Computed values

We ran r2SCAN+rVV10 shifted to the HSE06 gap on Rb(N2)(N3) (space group Pmmn) and found that its photon energy hν at the 1 per micron onset of direct absorption is 4.49 eV, its theoretical offset of the absorption onset above the band gap is 0.06 eV, its photon energy hν at the 10 per micron onset of direct absorption is 4.83 eV, its direct optical absorption coefficient α at λ = 589 nm is 0.00 per μm and its photovoltaic efficiency limit of a 0.5 μm film from direct optical transitions is 0.0 %.
When Pt2Ni2Zr3As4 (space group Pm, no. 6) is calculated with r²SCAN, the product of resistivity and electron mean free path along the least favourable axis is 123 ×10⁻¹⁶ Ω m².
We ran r²SCAN on Ga3Zn4CuSr2 (space group P-4m2, no. 115) and found that its ⟨V_Bader⟩(Sr) is 19.0 Å³, its ⟨V_Bader⟩(Cu) is 18.2 Å³, its ⟨V_Bader⟩(Zn) is 18.9 Å³ and its ⟨V_Bader⟩(Ga) is 22.1 Å³.
We ran r²SCAN on RuVTi2 (space group P4/mmm, no. 123) and found that its per-atom electron population of the occupied Ti(3d) states is 2.9, its occupied Ti 3d band centre relative to EF is -2.08 eV, its per-atom electron population of the occupied V(3d) states is 3.9, its occupied V 3d band centre relative to EF is -1.71 eV, its per-atom electron population of the occupied Ru(4d) states is 7.4 and its occupied Ru 4d band centre relative to EF is -2.92 eV.